Simulation summary

Q: What does LAK on r²SCAN geometries give for an O atom (bonded to 3 Ga; 3.63 Å from the defect) at an O vacancy holding two H (charge 0; as two H on metals; the missing O was bonded to 3 Ga; nearest metals Ga at 1.9 Å, Ga at 2.2 Å, Ga at 2.6 Å, Ga at 2.7 Å and Ga at 2.9 Å) in amorphous Ga2O3 (a-Ga2O3) (remark: such values missed their lab check; a learned potential made the glass)?
A: The electric quadrupole coupling constant C_Q of the O-17 nucleus is 5.06 MHz.

Q: What does r2SCAN meta-GGA give for the H_i-Si_Al complex in corundum (aluminium oxide) (spin magnetic moments of 1 and 0 μB in charge states +1 and 0, respectively, metastable in charge state +1) (remark: one charge is never the lowest (negative U); such values missed their lab check)?
A: The relaxation energy in charge state +1, from the equilibrium geometry of charge state 0 is 2.06 eV, the dimensionless Huang–Rhys coupling constant S for the defect relaxing in charge state +1 from its charge 0 geometry is 24, the ħΩ (charge +1, +1/0 configuration coordinate) is 83 meV, the relaxation energy in charge state 0, from the equilibrium geometry of charge state +1 is 2.71 eV, the dimensionless Huang–Rhys coupling constant S for the defect relaxing in charge state 0 from its charge +1 geometry is 33 and the ħΩ (charge 0, +1/0 configuration coordinate) is 78 meV.

Q: What does r2SCAN meta-GGA give for an O atom (bonded to 4 In; 2.85 Å from the defect) at interstitial H (charge -1; as a hydroxyl; nearest metals In at 2.6 Å, In at 2.7 Å, In at 2.7 Å, In at 2.7 Å and In at 2.9 Å) in amorphous In2O3 (a-In2O3) (remark: such values missed their lab check; a learned potential made the glass; it may ionize in a larger cell; metals trap two of the electrons, and in HSE06 such forms are almost never as stable as charge +1)?
A: The electric quadrupole coupling constant C_Q of the O-17 nucleus is 1.32 MHz and the quadrupolar asymmetry is 0.58.

Q: What does optB88-vdW//rev-vdW-DF2 give for the reaction MoH2(EtCp)2* + O* → MoH2(cyclo[C(CH2CH2)CHCHCHCH])(EtCp)* + OH* on Mo(110) precovered with 9.1 O per nm² (cell cross-section 1.75 nm^2) (remark: the same calculation in rev-vdW-DF2 missed its lab check on clean surfaces' barriers; the clean surface's cell may differ in width)?
A: The transition-state destabilization relative to the clean surface, both energies referenced to the gas (positive = less stable) is 2.00 eV.

Task: estimate the r²SCAN on HSE06 geometries result for Re_Si in 4H-silicon carbide (P63mc) (4H polytype, charge +2, spin 1/2, on the quasi-cubic site of Si, about C1 symmetry, nucleus: Si with 4 C at 1.87 to 1.92 Å, 3.17 Å from the atom with the most spin) (remark: the isotropic part lacks core polarization).
Answer: isotropic HFCC of ²⁹Si -49.5 MHz and ²⁹Si anisotropic hyperfine parameter b (with A∥ = a + 2b) -5.27 MHz

Task: estimate the r2SCAN meta-GGA result for an In atom (bonded to 6 O; 3.81 Å from the defect) at interstitial H (charge -1; as H on metal; nearest metals Zn at 1.7 Å, In at 1.8 Å, Zn at 2.8 Å, Ga at 3.1 Å and In at 3.2 Å) in amorphous InGaZnO_x (In/Ga/Zn molar ratio 3/1/1) (remark: not checked against measurements; a learned potential made the glass; usually not the lowest form at this charge; without the cell's charged background, about 0.2 eV higher per unit of positive charge; with the core hole its sign may differ).
Answer: ΔEB(In 1s, initial state) with respect to the pristine-film In average 0.00 eV and initial-state ΔBE(In 1s) vs. the same atom without the defect 0.08 eV

Q: What does r²SCAN+rVV10 give for Mn_3 cluster on β-Si3N4(10-10) with 4.5 NH2 and 4.5 NH groups per nm² (non-reacted adsorption configuration) (remark: this method missed its lab check; may include a change of the surface itself; its magnetic state differs between methods)?
A: The energy of the heaped or upright form relative to the flat-lying form is -0.03 eV.

Task: estimate the transition-state theory with Eckart tunneling on r²SCAN-D4//ωB97X-D3(BJ) result for the abstraction AlH(CH3)2(g) + CF3(g) → Al(CH3)2(g) + CHF3(g).
Answer: log₁₀ of the second-order rate constant (cm³ molecule⁻¹ s⁻¹) in the infinite-pressure limit at 100 °C -13.2, log₁₀ of the second-order rate constant (cm³ molecule⁻¹ s⁻¹) in the infinite-pressure limit at 200 °C -13.4, log₁₀ of the second-order rate constant (cm³ molecule⁻¹ s⁻¹) in the infinite-pressure limit at 300 °C -13.5 and log₁₀ of the second-order rate constant (cm³ molecule⁻¹ s⁻¹) in the infinite-pressure limit at 400 °C -13.5